Simulation summary

Lu2PbI2 (space group R-3m), ε_biax = -2.25% in the (0001) plane
functional: HSE06+D3(BJ)
volume: 31.4 Å^3/atom

RuCu2 (space group Cmcm)
functional: r2SCAN+SOC
volume: 12.4 Å^3/atom

Nb3VAu4 (space group I4/mmm)
functional: PBEsol
volume: 16.5 Å^3/atom

Sc3BC3 (space group P4/mmm)
functional: WC
volume: 12.0 Å^3/atom